Q: What does PBEsol ΔSCF on r2SCAN+rVV10 geometries give for a C atom (in C6H16HfN2; bonded to 3 H and C; one of 2 alike) of the adsorbed product of the step O-H* + O-Hf(NEtMe)3* → (O)2Hf(NEtMe)2* + HNEtMe (earlier: Hf(NEtMe)4 binds at O-H and loses NEtMe as HNEtMe) on SiO$_2$(101) (α-cristobalite, single SiOH: 4.9 nm⁻²) (surface coverage 0.61 nm⁻²) (remark: its lab check passed, but had no case like this; the product may have lower forms)?
A: The binding energy E$_b$ of the carbon 1s level with respect to the vacuum level of the surface without adsorbates (calibrated to one measured line) is 290.11 eV.

Q: What does r2SCAN ΔSCF on r2SCAN+rVV10 geometries give for a C atom (bonded to 3 H and C) of intact adsorbed acetic acid on fluorinated m-HfO$_2$($\bar{1}$11) at a coverage of 18.3 F atoms nm⁻² (surface coverage 0.76 nm⁻²) (remark: its lab check passed, but had no case like this; the surface is metastable, as it has a lower form; a bond of the surface opens)?
A: The binding energy E$_b$ of the carbon 1s level with respect to the vacuum level of the surface without adsorbates (calibrated to one measured line) is 291.92 eV.

Task: estimate the PBEsol ΔSCF on r2SCAN+rVV10 geometries result for a C atom (bonded to O and W, and to 3 Mo of the surface; C-O 1.36 Å, C-W 2.46 Å, C-surface Mo 2.03 to 2.30 Å; one of 2 alike) of intact adsorbed W(CO)6 on bare Mo(110) (coverage 0.89 per nm²) (remark: its lab check passed, but had no case like this; partly dissociated, with a bond stretched by over 18%).
Answer: binding energy of the C 1s photoemission line (zero at the Fermi level, calibrated using one measured line) 284.56 eV

Task: estimate the PBEsol ΔSCF on r2SCAN+rVV10 geometries result for a C atom (bonded to 3 H and C; one of 2 alike) of intact adsorbed AlMe2(OiPr) on (2×2)-O_hcp/Ru(0001) at θ_O = 0.25 (surface coverage 0.99 nm⁻²) (remark: its lab check passed, but had no case like this).
Answer: binding energy of the C 1s photoemission line (zero at the Fermi level, calibrated using one measured line) 284.10 eV